Calculated properties

## HfO2 in Pbcn
DFT-HSE06 results
calculated band-gap energy: 6.4 eV
lab value: HfO2 (monoclinic, P21/c): band gap = 5.7 eV

## Y₆C₂N in C2/m, monoclinic
DFT (LDA) results
bulk modulus K: 73 GPa

## Ca₃TeO₆ in P2₁/c, monoclinic
DFT-HSE06 results
E_form: -2.4 eV atom⁻¹

## Pd₂Au in I4/mmm, tetragonal
DFT-r2SCAN results
modulus of elasticity in shear: 39 GPa
Young's modulus: 108 GPa

## Sc₃CdO in Pm3̄m, cubic
r2SCAN+rVV10 results
atomic volume: 17 A^3/atom

## Mg₄Mo₃O₁₂ in Pnma, orthorhombic
r2SCAN+U results
bulk modulus K: 99 GPa

## Y₂Co₂Ga in Immm, orthorhombic, elements: metals
DFT-r2SCAN results
lowest energy change on exchanging the positions of two dissimilar atoms: 0.16 eV

## LiBa₂ReN₄ in P2₁/m, monoclinic
derived from HSE06, and from the study of doping limits (r2SCAN, against HSE06's band edges) results
Fermi energy range ΔE_F between the two doping limits: 2.73 eV

## TiNb₃Ni₁₂ in Pmm2, orthorhombic
DFT-r2SCAN results
net spin moment: 0.0 μB/atom

## spinel CdIn₂Se₄(310) surface
r2SCAN+rVV10 results
surface energy γ: 0.5 J/m2

## TbNiGe₃(131) surface in Cmmm, orthorhombic
DFT-r2SCAN results
r2SCAN molecular adsorption energy of CH₄: -0.21 eV

## Gd₃FeO₆(110) surface in Cmc2₁, orthorhombic
the study of adsorption in HSE06 (starting from r2SCAN's structures) results
HSE06 adsorption energy of CO: -0.13 eV

## Sr4Bi6O19 in I23, interstitial B
DFT-r2SCAN results
remark: may include the filling of a band
binding energy E_b of one inserted B atom: 4.77 eV

## Ba₅Si₂N₆ in P2₁2₁2₁, orthorhombic, K_Ba
r2SCAN, against HSE06's band edges results
deepest defect level measured from the nearest band edge: 0.53 eV
dopant acceptor level above the VBM: 0.53 eV

## Hg₂CdTe₂Se in P3m1, trigonal, elements: metals
DFT-r2SCAN results
lowest energy change on exchanging the positions of two dissimilar atoms: 0.13 eV

## Ho₄OsTe in P2₁/m, monoclinic, elements: metals
r2SCAN+rVV10 results
lowest energy change on exchanging the positions of two dissimilar atoms: 1.60 eV